DFT results

Formula & Symmetry & Case & experiment & Theory & Result \\
\hline
NbFe$_{2}$Ni intermetallic & P4/mmm, tetragonal & pressure: 2.5 GPa & - & r2SCAN & calculated energy band gap 0.00 eV \\
Cd$_{2}$MgZnS$_{2}$Se$_{2}$ & Pm, monoclinic & - & - & AM05 & hole effective mass (harmonic mean over directions) 0.326 m0 \\
In2CS & I-42d & - & - & OFR2 & CBM effective mass 0.07 m0 \\
cadmium zinc telluride CdZn$_{2}$Te$_{3}$ & P3m1, trigonal & pressure: 1.5 GPa & - & PET-OMat-S (machine-learned potential) & lowest optical phonon frequency at Γ (imaginary shown as negative) 28.91 1/cm \\
FeCo2Pd & P4mm & - & - & PET-OMat-S (machine-learned potential) & average volume per atom 12.3 Å³/atom \\
Al$_{3}$PAs$_{2}$ & I4/mmm, tetragonal & - & - & PBEsol & formation enthalpy -0.27 eV atom⁻¹ \\
aluminium antimonide (AlSb) & F$\bar{4}$3m, cubic & -0.75% biaxial strain parallel to (110) & AlSb (F-43m): smallest direct gap 2.22 eV (single crystal, 300 K, p-type, electroreflectance) & HSE06 & calculated E$_{g}$^dir 2.285 eV \\
Cs5AuO2Se & P4/mmm & on the lattice of Cs5AuO2Te & - & LAK & calculated energy band gap 1.06 eV \\